Ra4Pd (space group P2/m) | r2SCAN+rVV10 | principal EFG component V_zz at the Pd site -1.89 ×10²¹ V/m² | palladium electric field gradient (EFG) asymmetry parameter 0.39 | magnitude of the Pd quadrupole coupling constant 30.1 MHz | max. NQR freq. (Pd) 8.78 MHz
Rb3PaNp3S8 (space group R-3m) | r2SCAN+rVV10 | ΔH_f -1.92 eV/atom
Gd5As2O10Br (space group C2/m, no. 12), Gd-155 Mossbauer data | r2SCAN | mean isomer shift δ with respect to a source in SmPd3 0.54 mm/s
MnSb3(PO4)6 (space group P1, no. 1) | r2SCAN+U | C11 128 GPa | C12 29.3 GPa | C13 53.4 GPa | C22 128 GPa | C23 54.8 GPa | C33 119 GPa
Tl3LaY2Te6 (thallium lanthanum yttrium telluride) (space group C2/m, no. 12) | r2SCAN+rVV10 | VB1–VB2 splitting 0.89 eV
C16H10CdCl2N10S2 (space group P-1, no. 2) | r2SCAN+rVV10 | principal EFG component V_zz at the Cl site 35.0 ×10²¹ V/m² | chlorine electric field gradient (EFG) asymmetry parameter 0.19 | magnitude of the Cl quadrupole coupling constant 69.1 MHz | max. NQR freq. (Cl) 34.8 MHz
InCrWO6 (indium chromium tungsten oxide) (space group P-31c, no. 163) | HSE06 | computed minimum direct band gap 3.18 eV | computed band gap including spin-orbit coupling 3.12 eV
NaBiP4O12 (space group P21/c) | r2SCAN | energy above hull (E_hull) 0.0 meV per atom | cohesive energy per atom 5.08 eV/atom | crystal density 3.90 g/cm3 | energy of formation including the spin-orbit interaction -2.209 eV/atom
MnCo5 (space group P4/mmm) | r2SCAN | C11 272 GPa | C12 147 GPa | C13 143 GPa | C33 259 GPa | C44 149 GPa | C66 152 GPa
Hf2NiC (hafnium nickel carbide) (space group Cmcm, no. 63) | r2SCAN | volume 14.4 Å^3/atom
Ag3CuRh2O6 (space group C2/m) | r2SCAN+U | orbital-resolved DOS at E_F for Ag 4d (eV⁻¹ per Ag atom) 0.055 | orbital-resolved DOS at E_F for Cu 3d (eV⁻¹ per Cu atom) 0.20 | orbital-resolved DOS at E_F for Rh 4d (eV⁻¹ per Rh atom) 0.55 | orbital-resolved DOS at E_F for O 2p (eV⁻¹ per O atom) 0.12
Cu2Al intermetallic (space group I4/mmm, no. 139) | r2SCAN | ⟨q_Bader⟩(Cu) -0.81 e | ⟨q_Bader⟩(Al) 1.63 e